CsGaPu2Cl8 [P2/m]
functional: r2SCAN+rVV10
valence band effective density of states Nv at room temperature: 3.3e+20 per cm³
splitting between the top valence band and the next same-spin band: 0.00 eV
absolute energy difference between the majority- and minority-spin VBMs: 1.28 eV